DFT results

Pb₄S₂SnTe₃ [No. 12], +1% biaxial strain in the (001) plane by GGA-PBEsol -> longest distance from Te to its first shell of neighbours 3.282 Å, strain normal to the (001) plane -0.611 %
Co2PtNi [Cmmm] by GGA-PBE -> net moment 1.1 μB per atom
SrZn2Sb2 [P-3m1], -1.5% uniaxial strain along [11-20] by r²SCAN -> density of states within about 0.2 eV of the Fermi level 0.015 states/eV per atom, energy relative to the unstrained cell 1.447 meV/atom, uniaxial stress, positive in tension -1.304 GPa
GeNi [No. 194] by GGA-PBEsol -> density 8.009 g/cm³, mean distance to the nearest neighbour 2.406 Å, lattice constant a 3.595 Å, lattice constant c 4.867 Å, shortest distance from Ni to another atom 2.406 Å